Sc4RuCo in I422 | LDA | near-Fermi-level density of states (DOS, window half-width ≈ 0.2 eV): 1.097 states/eV per atom
Y3PtZn3Si2 in P-62m, hexagonal | PBEsol | near-Fermi-level density of states (DOS, window half-width ≈ 0.2 eV): 0.429 states/eV per atom | Voigt–Reuss–Hill shear modulus: 54.59 GPa | Hill-averaged Young's modulus: 138.4 GPa | elastic stiffness c11: 152.1 GPa | elastic stiffness c12: 43.00 GPa | elastic stiffness c13: 91.84 GPa